DFT results

r2SCAN+rVV10 shifted to the HSE06 gap gives monoclinic RhGeS<sub>3</sub> (C2/m, monoclinic) a refractive index at 589 nm (at 11° from a) of 2.37, a refractive index at 589 nm (at 14° from c) of 3.34 and a refractive index at 589 nm (along b) of 3.44.

r2SCAN+U shifted to the HSE06 gap gives orthorhombic LiMoSiO<sub>4</sub> (Cmcm, orthorhombic) a refractive index at 589 nm (along a) of 1.94, a refractive index at 589 nm (along b) of 1.98 and a refractive index at 589 nm (along c) of 2.02.

r2SCAN shifted to the HSE06 gap predicts that monoclinic Sn<sub>2</sub>Nb<sub>2</sub>O<sub>7</sub> (C2/m, monoclinic) has a refractive index at 589 nm (perpendicular to the bc plane) of 2.42, a refractive index at 589 nm (along b) of 2.56 and a refractive index at 589 nm (along c) of 2.57.

r2SCAN+rVV10 shifted to the HSE06 gap predicts that triclinic C<sub>15</sub>H<sub>11</sub>NO<sub>2</sub>S (P-1, triclinic) has a refractive index at 589 nm (at 16° from a) of 1.74, a refractive index at 589 nm (at 39° from c) of 1.94 and a refractive index at 589 nm (at 52° from c) of 1.99.

r2SCAN+U shifted to the HSE06 gap predicts that K3UI2Cl6 (C2/m) has a refractive index at 589 nm (at 33° from a) of 1.68, a refractive index at 589 nm (along b) of 2.03 and a refractive index at 589 nm (at 32° from c) of 2.08.

r2SCAN shifted to the HSE06 gap predicts that monoclinic Ag<sub>2</sub>In<sub>2</sub>GeS<sub>6</sub> (Cc, monoclinic) has a refractive index at 589 nm (along b) of 2.57, a refractive index at 589 nm (at 32° from c) of 2.61 and a refractive index at 589 nm (at 13° from a) of 2.62.

r2SCAN+U shifted to the HSE06 gap predicts that triclinic V<sub>4</sub>O<sub>3</sub>F<sub>9</sub> (P1, triclinic) has a refractive index at 589 nm (at 48° from a) of 1.71, a refractive index at 589 nm (at 42° from a) of 1.97 and a refractive index at 589 nm (at 35° from c) of 2.38.

r2SCAN+rVV10 shifted to the HSE06 gap gives monoclinic C<sub>17</sub>H<sub>18</sub>O<sub>4</sub> (Cc, monoclinic) a refractive index at 589 nm (perpendicular to the ab plane) of 1.72, a refractive index at 589 nm (along b) of 1.85 and a refractive index at 589 nm (along a) of 2.01.